When CrRh4 in I4/m, No. 87 is calculated with r²SCAN+rVV10, the density of states within about 0.2 eV of the Fermi level is 0.948 states/eV per atom, the spin polarisation near the Fermi level is 24.46 % and the largest spin moment on one atom is 2.837 μB.